Task: estimate the HSE result for the (001) surface of KAuS3 (C2/c) (10.3 Å film).
Answer: average nearest-neighbor distance 2.343 Å, film thickness (nucleus to nucleus) 9.825 Å and minimum distance between any two atoms 2.074 Å

Q: What does GGA-PBEsol give for CoNi(11-20) surface (P-6m2) (t_film = 7.3 Å)?
A: The average nearest-neighbor distance is 2.370 Å, the film thickness (nucleus to nucleus) is 5.986 Å and the minimum distance between any two atoms is 2.355 Å.

Q: What does r²SCAN give for the (001) surface of Mg4YPt2 (P42/mnm) (4.4 Å film)?
A: The average nearest-neighbor distance is 2.631 Å, the film thickness (nucleus to nucleus) is 2.706 Å and the minimum distance between any two atoms is 2.585 Å.

Q: What does r²SCAN give for the (110) surface of V2NbTa2C5 (I4/mmm) (4.3 Å film)?
A: The average nearest-neighbor distance is 2.075 Å, the film thickness (nucleus to nucleus) is 2.349 Å and the minimum distance between any two atoms is 1.983 Å.

Task: estimate the r²SCAN result for Pd2Au6Al(100) surface (C2/m) (t_film = 14.1 Å).
Answer: average nearest-neighbor distance 2.679 Å, film thickness (nucleus to nucleus) 12.83 Å and minimum distance between any two atoms 2.511 Å

Q: What does GGA-PBEsol give for a (110) slab of MgZr2Pt (t ≈ 12 Å, outermost Mg atoms replaced with Ca)?
A: The average nearest-neighbor distance is 2.821 Å, the thickness between the outermost atoms is 10.91 Å and the separation between a replacement atom and the closest atom in the rest of the thin film is 3.028 Å.

Q: What does GGA-PBEsol give for PdAgF4(100) surface (C2/m) (t_film = 14.3 Å)?
A: The average nearest-neighbor distance is 2.050 Å, the film thickness (nucleus to nucleus) is 13.24 Å and the minimum distance between any two atoms is 1.955 Å.

Task: estimate the r²SCAN result for the (001) surface of ZrNiSi (I4/mmm) (6.5 Å film).
Answer: average nearest-neighbor distance 2.493 Å, film thickness (nucleus to nucleus) 4.131 Å and minimum distance between any two atoms 2.388 Å

Q: What does r²SCAN give for Cu2GeS2Se(010) surface (Imm2) (t_film = 16.8 Å)?
A: The average nearest-neighbor distance is 2.253 Å, the film thickness (nucleus to nucleus) is 15.15 Å and the minimum distance between any two atoms is 2.199 Å.

Task: estimate the r²SCAN result for MnGaAl2(100) surface (I4/mmm) (t_film = 5.6 Å).
Answer: average nearest-neighbor distance 2.707 Å, film thickness (nucleus to nucleus) 4.094 Å and minimum distance between any two atoms 2.686 Å

Q: What does HSE give for Cd5ZnTe6(10-10) surface (P31m) (t_film = 20.4 Å)?
A: The average nearest-neighbor distance is 2.752 Å, the film thickness (nucleus to nucleus) is 18.86 Å and the minimum distance between any two atoms is 2.634 Å.

Q: What does r²SCAN give for Ag2Sn(100) surface (I4/mmm) (t_film = 9.1 Å)?
A: The average nearest-neighbor distance is 2.863 Å, the film thickness (nucleus to nucleus) is 7.289 Å and the minimum distance between any two atoms is 2.837 Å.

Q: What does r²SCAN give for Rh8Ni(110) surface (I4/mmm) (t_film = 16.9 Å)?
A: The average nearest-neighbor distance is 2.618 Å, the film thickness (nucleus to nucleus) is 14.93 Å and the minimum distance between any two atoms is 2.569 Å.

Task: estimate the GGA-PBEsol result for a (0001) slab of Mg4IrCu2 (thickness ≈ 14 Å, indices referred to the ordered cell, Cd substituted for the outermost Mg).
Answer: average nearest-neighbor distance 2.623 Å, thickness between the outermost atoms 12.42 Å and separation between a replacement atom and the closest atom in the rest of the thin film 2.730 Å

Task: estimate the HSE result for the (100) surface of Cd5HgTe6 (C2) (6.9 Å film).
Answer: average nearest-neighbor distance 2.790 Å, film thickness (nucleus to nucleus) 5.036 Å and minimum distance between any two atoms 2.775 Å

Task: estimate the r²SCAN result for the (110) surface of MgRuCoSi (F-43m) (8.2 Å film).
Answer: average nearest-neighbor distance 2.436 Å, film thickness (nucleus to nucleus) 7.304 Å and minimum distance between any two atoms 2.378 Å

Q: What does r²SCAN give for TaCoCuAl(110) surface (P4mm) (t_film = 6.0 Å)?
A: The average nearest-neighbor distance is 2.433 Å, the film thickness (nucleus to nucleus) is 4.357 Å and the minimum distance between any two atoms is 2.338 Å.

Q: What does r²SCAN give for the (10-10) surface of Au3Cu (P63/mmc) (9.7 Å film)?
A: The average nearest-neighbor distance is 2.752 Å, the film thickness (nucleus to nucleus) is 7.794 Å and the minimum distance between any two atoms is 2.717 Å.

Task: estimate the HSE result for the (010) surface of In4AlP2As3 (Cm) (4.2 Å film).
Answer: average nearest-neighbor distance 2.464 Å, film thickness (nucleus to nucleus) 2.955 Å and minimum distance between any two atoms 2.330 Å

Q: What does r²SCAN give for the (010) face of iron dinitride (FeN2) (Pnnm) (t_film = 11.4 Å)?
A: The average nearest-neighbor distance is 1.477 Å, the film thickness (nucleus to nucleus) is 9.564 Å and the minimum distance between any two atoms is 1.220 Å.

Q: What does r²SCAN give for Pd3As2(010) surface (Ibam) (t_film = 10.2 Å)?
A: The average nearest-neighbor distance is 2.447 Å, the film thickness (nucleus to nucleus) is 8.029 Å and the minimum distance between any two atoms is 2.401 Å.

Q: What does r²SCAN give for PtAu3(110) surface (P4/mmm) (t_film = 6.1 Å)?
A: The average nearest-neighbor distance is 2.807 Å, the film thickness (nucleus to nucleus) is 4.173 Å and the minimum distance between any two atoms is 2.750 Å.

Task: estimate the r²SCAN result for the (11-20) surface of V2Ru (P-3m1) (10.3 Å film).
Answer: average nearest-neighbor distance 2.469 Å, film thickness (nucleus to nucleus) 8.163 Å and minimum distance between any two atoms 2.425 Å

Task: estimate the r²SCAN result for the (001) surface of VW (Imma) (13.0 Å film).
Answer: average nearest-neighbor distance 2.629 Å, film thickness (nucleus to nucleus) 10.84 Å and minimum distance between any two atoms 2.610 Å

Q: What does r²SCAN+D3(BJ) give for a freestanding sheet of Pt3PdSe8 (R-3m) (2L)?
A: The average nearest-neighbor distance is 2.505 Å, the thickness between the outermost atoms is 8.392 Å and the avg. interlayer spacing is 5.738 Å.

Task: estimate the HSE06+D3 result for a freestanding sheet of CuTeSeCl (P21/c) (2L).
Answer: average nearest-neighbor distance 2.396 Å, thickness between the outermost atoms 8.238 Å and avg. interlayer spacing 5.358 Å

Task: estimate the GGA-PBEsol result for a (110) slab of W5As4 (t ≈ 14 Å, outermost As atoms replaced with Sb).
Answer: average nearest-neighbor distance 2.548 Å, thickness between the outermost atoms 12.51 Å and separation between a replacement atom and the closest atom in the rest of the thin film 2.825 Å

Task: estimate the r²SCAN result for Ca3Sn(0001) surface (P63/mmc) (t_film = 8.3 Å).
Answer: average nearest-neighbor distance 3.411 Å, film thickness (nucleus to nucleus) 5.691 Å and minimum distance between any two atoms 3.326 Å

Q: What does r²SCAN give for WMo2Al8(100) surface (C2/m) (t_film = 4.5 Å)?
A: The average nearest-neighbor distance is 2.605 Å, the film thickness (nucleus to nucleus) is 3.735 Å and the minimum distance between any two atoms is 2.343 Å.

Q: What does HSE06+D3 give for a freestanding sheet of ZrPtSe4 (C2/m) (2L)?
A: The average nearest-neighbor distance is 2.563 Å, the thickness between the outermost atoms is 9.776 Å and the avg. interlayer spacing is 6.330 Å.

Task: estimate the HSE result for the (11-20) surface of Ca4MgTe5 (R-3m) (8.8 Å film).
Answer: average nearest-neighbor distance 2.985 Å, film thickness (nucleus to nucleus) 7.060 Å and minimum distance between any two atoms 2.784 Å

Task: estimate the r²SCAN result for the (110) surface of Sc4ZrRh5 (P4/mmm) (9.1 Å film).
Answer: average nearest-neighbor distance 2.709 Å, film thickness (nucleus to nucleus) 7.078 Å and minimum distance between any two atoms 2.619 Å